Simulation summary

DFT-HSE06 predicts that La4O7Pd (C2/m) (uniaxial strain ε = +0.5% along [001]) has a theoretical smallest direct gap of 2.595 eV, an energy relative to the unstrained cell of 0.103 meV/atom and a uniaxial stress, positive in tension of 0.590 GPa.